Simulation summary

polar orthorhombic (Pca21) Hf0.5Zr0.5O2 with Sc on 6.25% of the cation sites and P on 6.25% of the cation sites, stress-free, one quasi-random Hf14Zr14Sc2P2O64 cell / r²SCAN+rVV10 (remark: not checked against measurements) / lattice constant a: 5.251 Å / lattice constant b: 5.007 Å / lattice constant c: 5.073 Å
zinc blende ZnO with Li on 16.7% of the cation sites and In on 16.7% of the cation sites, stress-free, one quasi-random Zn32Li8In8O48 cell / DFT (PBEsol) (remark: not checked against measurements) / lattice constant a: 4.594 Å
GaN in the NaCl (B1) structure containing 12.5% beryllium and 12.5% hafnium on the metal sites, zero external stress, random alloy modelled by one Ga36Be6Hf6N48 SQS / DFT-LDA (remark: not checked against measurements) / lattice constant a: 4.230 Å
rutile TiO2 with 2 Y for Ti and 1 O vacancy in 8 formula units, lowest arrangement found, (101) film clamped to the lattice of SnO2, space group P1, the ideal rutile cell's axes / DFT-LDA (remark: not checked against measurements; the film keeps a shear from its dopants' order) / lattice constant a: 4.741 Å / lattice constant b: 4.733 Å / lattice constant c: 3.098 Å
cubic (B1) AlN with 2.08% cation-site Ti and 2.08% anion-site C substitution, zero external stress, random alloy modelled by one Al47TiCN47 SQS / r2SCAN meta-GGA (remark: not checked against measurements) / lattice constant a: 4.049 Å
Zn0.67Mg0.33O (wurtzite), Ti content 4.17% of cation sites, compensating cation vacancies 4.17% of cation sites, zero external stress, random alloy modelled by one Zn28Mg16Ti2O48 SQS / DFT-LDA (remark: not checked against measurements) / lattice constant a: 3.244 Å / lattice constant c: 4.938 Å
defective SrZrO3 in the perovskite structure with 1 Sr vacancy and 2 Zr-site Nb per 8 f.u., most favorable arrangement found, cell and ions relaxed, space group P1, referred to pseudo-cubic axes a ≤ b ≤ c / DFT-LDA (remark: not checked against measurements) / lattice constant a: 4.014 Å / lattice constant b: 4.020 Å / lattice constant c: 4.037 Å / volume per formula unit: 65.15 Å³ / mean bond angle at the anions that join octahedra: 157.7 degrees / largest deviation of a cell angle from 90°: 0.3 degrees
Cd-doped layered hexagonal ZnO (25% of cation sites, layers held flat), on a wurtzite-phase (0001) template at +1% epitaxial strain, single quasirandom Zn36Cd12O48 supercell / DFT-LDA (remark: not checked against measurements) / lattice constant a: 3.311 Å / lattice constant c: 4.844 Å
In-doped layered hexagonal GaN (8.33% of cation sites, layers held flat), on a wurtzite-phase (0001) template at +1% epitaxial strain, single quasirandom Ga44In4N48 supercell / DFT-LDA (remark: not checked against measurements) / lattice constant a: 3.214 Å / lattice constant c: 4.969 Å
cubic (B1) Al0.67Sc0.33N with 8.33% cation-site Si and 8.33% anion-site C substitution, zero external stress, random alloy modelled by one Al28Sc16Si4C4N44 SQS / r2SCAN meta-GGA (remark: not checked against measurements) / lattice constant a: 4.240 Å
boron- and tantalum-doped TiO2 anatase (1 B and 1 Ta in place of titanium in 16 formula units), most stable configuration found, fully relaxed cell, P1 symmetry, ideal anatase axes with a ≤ b / DFT-LDA (remark: not checked against measurements) / lattice constant a: 3.753 Å / lattice constant b: 3.756 Å / lattice constant c: 9.429 Å / volume per formula unit: 33.22 Å³ / largest deviation of a cell angle from 90°: 0.7 degrees
o-Hf0.5Zr0.5O2 (Pca2_1) anion-doped with S on 1.56% of the anion sublattice, zero external stress, random alloy modelled by one Hf16Zr16O63S SQS / HSE06 hybrid DFT (remark: not checked against measurements) / lattice constant a: 5.272 Å / lattice constant b: 5.065 Å / lattice constant c: 5.081 Å
(110)-stacked superlattice of perovskite-structured BaTiO3 and CaTiO3, 1 and 1 cation planes in turn, stress-free, space group Amm2, pseudocubic axes a ≤ b / DFT-LDA (remark: not checked against measurements; functionals give different forms of the perovskite cell) / lattice constant a: 3.811 Å / lattice constant b: 4.085 Å / lattice constant c: 3.822 Å / volume per formula unit: 59.50 Å³ / mean bond angle at the anions that join octahedra: 164.8 degrees
wurtzite GaN with Mg on 16.7% of the cation sites and Ti on 16.7% of the cation sites, (0001) film at +2% biaxial strain, one quasi-random Ga32Mg8Ti8N48 cell / r²SCAN+rVV10 (remark: not checked against measurements) / lattice constant a: 3.293 Å / lattice constant c: 5.095 Å
Ho-doped polar orthorhombic Hf0.5Zr0.5O2 (Pca2₁) with Ho on 12.5% of cation sites and charge-compensating vacancies on 3.12% of O sites, zero external stress, random alloy modelled by one Hf14Zr14Ho4O62 SQS / HSE06 hybrid DFT (remark: not checked against measurements) / lattice constant a: 5.266 Å / lattice constant b: 5.085 Å / lattice constant c: 5.133 Å